Computed values

Compound; Method; Calculated least direct gap [eV]
O3-LiCrO2; r²SCAN+U; 3.48